{"compound": "Ga₅PAs₂Sb₂", "space_group": "I4̄m2", "system": "(100) face, film 8.2 angstroms in thickness", "method": "optB88-vdW", "remark": "doubtful: it includes the strain energy of another functional's geometry", "surface energy per unit area [J m⁻²]": 0.6}
{"compound": "CuYAs₂", "space_group": "I4/mmm", "system": "(100) face, film 7.7 angstroms in thickness", "method": "PBEsol", "surface energy per unit area [J m⁻²]": 1.2}
{"compound": "Sn₆AgAu₂Pd₃", "space_group": "C2/m", "system": "(100) face, film 6.6 angstroms in thickness", "method": "HISS", "remark": "doubtful: it includes the strain energy of another functional's geometry", "surface energy per unit area [J m⁻²]": 1.0}
{"compound": "Ti₂Zr₃N₅", "space_group": "Immm", "system": "(010) face, film 4.4 angstroms in thickness", "method": "r2SCAN+D3(BJ)+SOC", "surface energy per unit area [J m⁻²]": 1.9}
{"compound": "Ga₅InMg₆", "space_group": "C2/m", "system": "(010) face, film 6.4 angstroms in thickness", "method": "LDA", "remark": "doubtful: it includes the strain energy of another functional's geometry", "surface energy per unit area [J m⁻²]": 0.9}
{"compound": "HfTl₂Se₃", "space_group": "P2₁/m", "system": "(010) face, film 4.0 angstroms in thickness", "method": "PET-MAD-S 1.6 (machine-learned potential)", "surface energy per unit area [J m⁻²]": 0.3}
{"compound": "CaB₂C₂", "space_group": "I4/mcm", "system": "(100) face, film 5.3 angstroms in thickness", "method": "HSE06", "surface energy per unit area [J m⁻²]": 2.5}
{"compound": "PdPtTe₄", "space_group": "C2/m", "system": "(110) face, film 7.9 angstroms in thickness", "method": "MACE-MPA-0 (machine-learned potential)", "surface energy per unit area [J m⁻²]": 0.6}